Computed values

Calculations on InGa<sub>2</sub>BP<sub>4</sub> [Cm, #8] with DFT-LDA (remark: doubtful: it includes the strain energy of another functional's geometry) yield a formation energy of -0.18 eV/atom.
Calculations on Ag<sub>2</sub>CdGeSe<sub>4</sub> [I-4, #82] with r2SCAN meta-GGA yield a volume of 26.5 Å³/atom.
With r2SCAN meta-GGA, we obtain for InGa<sub>4</sub>P<sub>4</sub>Sb [Cm, #8] a highest zone-centre vibration of the computed cell of 371.4 cm⁻¹ and an energy of mixing from In5P4Sb and Ga5P4Sb in the Cm structure of 7.409 meV/atom.
With HSE06 hybrid DFT, we obtain for SrAu<sub>2</sub>GaSn [I-4m2, #119] (remark: without LO-TO splitting) a highest zone-center phonon of 151 cm-1.
With r2SCAN meta-GGA, we obtain for Ta5V [Cmmm] (+1.5% biaxial strain in the (010) plane) a lattice constant a of 4.693 Å, a lattice constant b of 13.55 Å, a lattice constant c of 3.307 Å, a density of 15.09 g/cm³, a mean distance to the nearest neighbour of 2.761 Å and a shortest distance from Ta to its first shell of neighbours of 2.715 Å.
With MS-B86bl, we obtain for YHf<sub>2</sub>Rh<sub>3</sub> [P4/mmm, #123] a formation energy of -0.90 eV/atom.
With MS-PBEl, we obtain for K<sub>2</sub>TlAsCl<sub>6</sub> [R3, #146] a volume of 33.7 Å³/atom.
Calculations on NbS2 [R3m] (on the lattice of NbSe2) with rVV10 yield a lowest optical phonon at the zone centre (negative if imaginary) of 173.8 cm⁻¹.
Calculations on In2GaAlP4 [Cm] with PET-OMAD-S (machine-learned potential) yield a formation energy of -0.32 eV/atom.
With PET-OMAD-S (machine-learned potential), we obtain for LaIrGaN [P4/nmm] a formation energy of -0.80 eV/atom.
Calculations on MgCdSc<sub>8</sub>Zr<sub>2</sub> [I4/mmm, #139] with PET-OMat-S (machine-learned potential) (remark: without LO-TO splitting) yield a highest zone-center phonon of 231 cm-1.
Calculations on PdAlSn [F-43m] with HSE06 hybrid DFT yield a density of states within about 0.4 eV of the Fermi level of 0.277 states/eV per atom, a highest zone-centre vibration of the computed cell of 232.6 cm⁻¹ and an energy of mixing from PdAl2 and PdSn2 in the Fm-3m structure of -12.42 meV/atom.
With r2SCAN meta-GGA, we obtain for Al<sub>5</sub>N<sub>2</sub>As<sub>3</sub> [Cm, #8] a mean distance from the N site to its 4 nearest neighbours of 1.986 Å.
With HSE06 hybrid DFT, we obtain for CaMg<sub>2</sub>Sb<sub>2</sub>O<sub>8</sub> [P-3, #147] a bulk modulus of 73 GPa.
With r2SCAN meta-GGA, we obtain for NbRuIrCu [Pmmm] a formation energy of -0.26 eV/atom.
Calculations on Cs<sub>2</sub>KCuF<sub>6</sub> [Fm-3m, #225] ((111) plane strained biaxially by -2.4%, remaining dimensions unchanged) with MACE-MPA-0 (machine-learned potential) yield a lowest optical phonon at the zone centre (negative if imaginary) of 61.28 cm⁻¹.
Calculations on BaCa<sub>3</sub>Pd [Pm-3m, #221] with r2SCAN meta-GGA yield a volume of 39.1 Å³/atom.
With PET-MAD-S 1.6 (machine-learned potential), we obtain for NaAlS2 [R3m] a formation energy of -1.39 eV/atom.
With PET-OMAD-S (machine-learned potential), we obtain for Hf<sub>2</sub>C [P-31m, #162] a volume of 15.8 Å³/atom.
Calculations on rhombohedral Bi<sub>2</sub>Te<sub>3</sub> [R-3m, #166] with rVV10 (remark: doubtful) yield a lattice thermal conductivity along the c axis at 300 K of 0.831 W/(m K). When it is measured, the thermal conductivity is 0.7 W/(m K) (along c, 300 K, lattice part).
Calculations on F₂GaO₆ScSe₂ [#6] (with the lattice vectors of LuScSe₂O₆F₂) with DFT (PBEsol) yield a lowest optical phonon at the zone centre (negative if imaginary) of -50.63 cm⁻¹, a mean electronic relative permittivity of 3.604 and a long-wavelength refractive index (mean over directions) of 1.898.
Calculations on LuAg<sub>2</sub>GaS<sub>4</sub> [I-4, #82] with DFT (PBEsol) yield a formation energy of -0.83 eV/atom.
With PET-MAD-S 1.6 (machine-learned potential), we obtain for CuAl2-type Ta<sub>2</sub>Ni (-1.5% (001) biaxial strain) an energy relative to the unstrained cell of 8.837 meV/atom and a mean in-plane stress, positive in tension of -6.160 GPa.
Calculations on AgSbO<sub>2</sub> [C2/c, #15] with DFT (PBEsol) (remark: doubtful) yield a mean electronic relative permittivity of 6.228 and a long-wavelength refractive index (mean over directions) of 2.495.